Computed values

Q: What does r2SCAN give for the N(As)–O(As) center in cubic gallium arsenide (charge +1, Cs symmetry, local vibrational mode: the 5th highest of 6)?
A: The harmonic frequency ω is 400 cm-1 and the harmonic vibrational frequency with ¹⁸O substituted for ¹⁶O at the defect O atom is 379 cm-1.

Q: What does PBEsol give for the band of the symmetric Si-N stretch of NH bonded to two Si (mixed with the symmetric Si-O stretch of O bonded to C and Si; one mode per cell) at the reacting site after the step N-H* + SiPh(OMe)3 → N-SiPh(OMe)2* + MeOH on (0001) surface of β-Si3N4 bearing 6.0 NH2 and 6.0 NH per square nanometer (supercell cross-section 1.5 nm²) (remark: such values missed their lab check in r2SCAN+rVV10; the product may have lower forms)?
A: The harmonic frequency ω is 780 cm-1.

Task: estimate the r2SCAN+rVV10 result for the band of the rock of CH3 bonded to C (the 2nd highest in wavenumber of 5 such; 2 modes per cell) at the reacting site after the step O-HfCl3* + tBuOH → O-HfCl2(OtBu)* + HCl (earlier: HfCl4 binds at O-H and loses Cl as HCl) on alpha-cristobalite SiO2 (101) surface carrying 4.9 × 10¹⁴ single silanols/cm² (supercell cross-section 1.6 nm²) (remark: such values missed their lab check in r2SCAN+rVV10; the product may have lower forms).
Answer: ω_harm (intensity-weighted mean) 1046 cm-1 and ω_harm (D in place of H) 831 cm-1

Q: What does PBEsol give for the band of the bend of OH bonded to two Zn (mixed with the twist of SiH2 bonded to two O; one mode per cell) at the reacting site after the step O-H* + O-SiH2(NHtBu)* → (O)2SiH2* + tBuNH2 (earlier: SiH2(NHtBu)2 binds at O-H and loses NHtBu as tBuNH2) on a-InGaZnO4 surface at a coverage of 6.9 OH/nm² (supercell cross-section 1.2 nm²) (remark: such values missed their lab check in r2SCAN+rVV10; one small patch, and a learned potential made the glass; the product may have lower forms)?
A: The harmonic frequency ω is 750 cm-1.

Q: What does r2SCAN+rVV10 give for the band of the Mo-O stretch of O bonded to Mo and Ti (one mode per cell) at the reacting site after the step MoO2Cl2 → MoO2Cl* + Cl* on bare anatase TiO2(101) (1.2 nm² cell) (remark: such values missed their lab check in r2SCAN+rVV10; the product may have lower forms)?
A: The harmonic frequency ω is 881 cm-1.

Q: What does RPBE at r2SCAN's lattice give for the point defect H(i) in c-boron nitride (charge 0, C3v symmetry, local vibrational mode: the only one, mainly a stretch of N-H) (remark: rough, as the stretch pulls hard on its neighbours)?
A: The harmonic frequency calculated in the 96-atom host supercell with one k-point is 2928 cm-1.

Q: What does rev-vdW-DF2 give for the band of the Ge-S stretch of SH bonded to Ge (one mode per cell) at the reacting site after the step S-H* + MoO2Cl2 → S-MoO2Cl* + HCl on (SH + H)/Ge(100)-(2×1) with one pair on every dimer and all pairs oriented alike along the row (supercell cross-section 1.3 nm²) (remark: the product may have lower forms)?
A: The harmonic frequency ω is 361 cm-1.

Task: estimate the rev-vdW-DF2 result for the band of the in-plane vibration of H bonded to three Ir (the higher in wavenumber of 2 such; one mode per cell) at the reacting site after the step Ru(EtCp)2 → C14H17Ru* + H* (Ru(EtCp)2 dissociates at a C-H bond of an ethyl's CH3) on bare (111)-oriented Ir (supercell cross-section 1.0 nm²) (remark: such values missed their lab check in r2SCAN+rVV10; the product may have lower forms).
Answer: harmonic frequency ω 673 cm-1

Task: estimate the rev-vdW-DF2 result for the band of the symmetric Mo-O stretch of O bonded to C and two Mo (mixed with the Mo-C stretch of C bonded to Co, three Mo and O; one mode per cell) at the reacting site after the step CoCp(CO)2 → Co(C5H5)(CO)* + CO* on bare (110)-oriented Mo (supercell cross-section 1.1 nm²) (remark: such values missed their lab check in r2SCAN+rVV10; the product may have lower forms).
Answer: harmonic frequency ω 339 cm-1

Q: What does rev-vdW-DF2 give for the band of the umbrella of SiH3 bonded to C (one mode per cell) at the reacting site after the step Si2H6(g) → SiH3* + SiH3* (at the two atoms of one dimer (bare Si and bare C)) on otherwise H-covered Si(001)-2×1 (2.4 nm² cell) (remark: the product may have lower forms)?
A: The harmonic frequency ω is 897 cm-1.

Task: estimate the PBEsol at r2SCAN's lattice result for the Hf(Zr)–Si(Zr) center in baddeleyite (zirconia) (charge -1, C1 symmetry, local vibrational mode: the highest of 2, mainly a stretch of O-Si) (remark: its lab check passed, but had no case like this).
Answer: harmonic frequency ω 819 cm-1

Q: What does PBEsol give for the band of the Rh-C stretch of CH3 bonded to Al and Rh (one mode per cell) at the reacting site before the step Cl* + AlMe2* → AlMe2Cl (earlier: AlMe2Cl monomer dissociates at its bond to Cl) on bare (111)-oriented Rh (supercell cross-section 1.0 nm²) (remark: such values missed their lab check in r2SCAN+rVV10)?
A: The harmonic frequency ω is 444 cm-1.